When Ag (silver) [Fm-3m, No. 225] ([111] tensile deformation with full transverse and shear relaxation) is calculated with r²SCAN (remark: past the first instability in r2SCAN), the d(Ag–Ag) (most elongated Ag–Ag bond, tensile strain ε = 22.5%) is 3.325 angstrom, the d(Ag–Ag) (most elongated Ag–Ag bond, tensile strain ε = 23.8%) is 3.350 angstrom and the d(Ag–Ag) (most elongated Ag–Ag bond, tensile strain ε = 25%) is 3.376 angstrom.